Computed values

Within r2SCAN+U, orthorhombic HoFeO₃ is found to have a Λ50 (r2SCAN+U phonon BTE, 600 K) of 20.0 nm and a four-phonon contribution to the total scattering rate of heat-carrying phonons at 600 K (BTE, r2SCAN+U) of 16.4 %.
Within r2SCAN+U, VP₂O₇ (C2/c, no. 15) is found to have a Λ50 (r2SCAN+U phonon BTE, 600 K) of 13.6 nm and a four-phonon contribution to the total scattering rate of heat-carrying phonons at 600 K (BTE, r2SCAN+U) of 17.2 %.
MgVO₃ (Cmcm, no. 63) was studied in r2SCAN+U, where its Λ50 (r2SCAN+U phonon BTE, 600 K) equals 18.7 nm and its four-phonon contribution to the total scattering rate of heat-carrying phonons at 600 K (BTE, r2SCAN+U) equals 31.8 %.
BaCr₂(P₂O₇)₂ (P1̄, no. 2) was studied in r2SCAN+U, where its Λ50 (r2SCAN+U phonon BTE, 600 K) equals 7.4 nm and its four-phonon contribution to the total scattering rate of heat-carrying phonons at 600 K (BTE, r2SCAN+U) equals 13.9 %.
Within r2SCAN+U, Fe₂AlO₂(BO₃) (Pbam, no. 55) is found to have a Λ50 (r2SCAN+U phonon BTE, 600 K) of 9.2 nm and a four-phonon contribution to the total scattering rate of heat-carrying phonons at 600 K (BTE, r2SCAN+U) of 10.0 %.
Ca2CrNbO6 (P21/c) was studied in r2SCAN+U, where its Λ50 (r2SCAN+U phonon BTE, 600 K) equals 21.3 nm and its four-phonon contribution to the total scattering rate of heat-carrying phonons at 600 K (BTE, r2SCAN+U) equals 13.0 %.